Task: estimate the HSEsol result for neutral antisite vanadium on the Ti sublattice (site 1 of 2) in Ti3VO8 (C2/m) (36 atoms/cell).
Answer: net μ_spin per cell 4 Bohr magnetons and max. atomic spin moment ms 0.804 Bohr magnetons

Task: estimate the RPBE result for a (11-20)-oriented ScVC2 surface (R-3m) (9.2-Å-thick slab) (remark: doubtful: it includes the strain energy of another functional's geometry).
Answer: surface formation energy 2.11 J m-2

Q: What does GGA-PBE give for CoNi2Si3Ge3 (Imm2)?
A: The volume per atom is 14.4 Å^3/atom.

Task: estimate the PET-OMat-S (machine-learned potential) result for Al4AsP3 (Cm).
Answer: longitudinal sound velocity vl (polycrystalline) 7.180 km/s, transverse elastic wave velocity in the polycrystal 4.090 km/s and Debye temperature from elastic constants 486.6 K